{"formula": "AlMo₃", "sg": "Pm-3n, no. 223", "case": "scandium substituting for molybdenum", "xc": "optB86b-vdW on r2SCAN geometries", "remark": "not checked against measurements", "defect formation energy of dissolved Sc, chemical potentials fixed by bulk Sc and bulk Mo [eV]": 0.41}